Calculated properties

* Au2GaBi (space group Pmmn): r²SCAN average Bader volume of Au 23.3 Å3, average Bader volume of Ga 15.0 Å3, average Bader volume of Bi 27.4 Å3
* orthorhombic PdScGe (space group Pnma, No. 62): r²SCAN average Bader volume of Sc 11.3 Å3, average Bader volume of Pd 20.8 Å3, average Bader volume of Ge 19.7 Å3
* triclinic RuCoYb₂O₆ (space group P-1, No. 2): r2SCAN+U average Bader volume of Yb 13.1 Å3, average Bader volume of Co 8.7 Å3, average Bader volume of Ru 9.9 Å3, average Bader volume of O 11.7 Å3
* tetragonal Al₂RuNi₉ (space group P4/mmm, No. 123): r²SCAN average Bader volume of Ni 12.2 Å3, average Bader volume of Ru 14.0 Å3, average Bader volume of Al 5.1 Å3
* SrNi2(PO4)2·2H2O (space group C2/m): r2SCAN+U average Bader volume of Sr 17.1 Å3, average Bader volume of Ni 8.6 Å3, average Bader volume of H 1.4 Å3, average Bader volume of P 2.8 Å3, average Bader volume of O 13.5 Å3
* orthorhombic PaAuRbTe₃ (space group Cmcm, No. 63): r2SCAN+rVV10 average Bader volume of Rb 28.2 Å3, average Bader volume of Au 26.3 Å3, average Bader volume of Pa 22.7 Å3, average Bader volume of Te 41.7 Å3
* monoclinic KNi₃P₃O₁₁ (space group P2₁/c, No. 14): r2SCAN+U average Bader volume of K 17.8 Å3, average Bader volume of Ni 8.9 Å3, average Bader volume of P 2.9 Å3, average Bader volume of O 13.5 Å3
* tetragonal Pd₉YLa₂ (space group P4/mmm, No. 123): r²SCAN average Bader volume of La 18.0 Å3, average Bader volume of Y 13.3 Å3, average Bader volume of Pd 18.6 Å3
* rhombohedral Sn₂Pd₅Mn₃ (space group R-3m, No. 166): r²SCAN average Bader volume of Mn 11.6 Å3, average Bader volume of Pd 18.3 Å3, average Bader volume of Sn 17.0 Å3
* hexagonal Sn₂Al₃PtSc₃ (space group P-62m, No. 189): r²SCAN average Bader volume of Sc 12.2 Å3, average Bader volume of Pt 36.7 Å3, average Bader volume of Al 10.6 Å3, average Bader volume of Sn 35.5 Å3
* LaSe2S (space group Cmcm): r2SCAN+rVV10 average Bader volume of La 19.7 Å3, average Bader volume of Se 25.6 Å3, average Bader volume of S 25.7 Å3
* Ca2Pd6Sn (space group P-3m1): r²SCAN average Bader volume of Ca 13.3 Å3, average Bader volume of Pd 20.8 Å3, average Bader volume of Sn 18.9 Å3
* orthorhombic Cu₆Pd₆Ca (space group Immm, No. 71): r²SCAN average Bader volume of Ca 12.3 Å3, average Bader volume of Pd 17.1 Å3, average Bader volume of Cu 11.7 Å3
* Zr3RhS (space group Cmcm): r²SCAN average Bader volume of Zr 16.4 Å3, average Bader volume of Rh 27.6 Å3, average Bader volume of S 21.2 Å3
* orthorhombic Ni₆Ca₃P₅ (space group Pmmn, No. 59): r²SCAN average Bader volume of Ca 12.1 Å3, average Bader volume of Ni 12.5 Å3, average Bader volume of P 18.7 Å3
* Tl3Pb2NpSe6 (space group C2/m): r2SCAN+rVV10 average Bader volume of Tl 30.7 Å3, average Bader volume of Pb 25.7 Å3, average Bader volume of Np 20.0 Å3, average Bader volume of Se 32.3 Å3
* Sr3Au2Sn3 (space group Cmcm): r²SCAN average Bader volume of Sr 20.5 Å3, average Bader volume of Au 31.8 Å3, average Bader volume of Sn 34.0 Å3
* tetragonal protactinium (space group I4/mmm, No. 139): r²SCAN average Bader volume of Pa 24.5 Å3
* orthorhombic CrTiB₄ (space group Immm, No. 71): r²SCAN average Bader volume of Ti 8.0 Å3, average Bader volume of Cr 8.7 Å3, average Bader volume of B 8.1 Å3
* orthorhombic Bi₃Cs₂ (space group Fmmm, No. 69): r2SCAN+rVV10 average Bader volume of Cs 42.6 Å3, average Bader volume of Bi 48.7 Å3
* cubic NiMn₂Si (space group F-43m, No. 216): r²SCAN average Bader volume of Mn 10.8 Å3, average Bader volume of Ni 12.1 Å3, average Bader volume of Si 14.3 Å3
* tetragonal RhMg₃Y₄ (space group P4/mmm, No. 123): r²SCAN average Bader volume of Y 21.2 Å3, average Bader volume of Mg 28.6 Å3, average Bader volume of Rh 33.6 Å3
* Rb2HgTeSe (space group P21/m): r2SCAN+rVV10 average Bader volume of Rb 31.1 Å3, average Bader volume of Hg 34.1 Å3, average Bader volume of Te 56.5 Å3, average Bader volume of Se 43.7 Å3
* hexagonal Sc₄GeC₂Sb (space group P-6m2, No. 187): r²SCAN average Bader volume of Sc 10.6 Å3, average Bader volume of Ge 28.6 Å3, average Bader volume of C 18.0 Å3, average Bader volume of Sb 31.8 Å3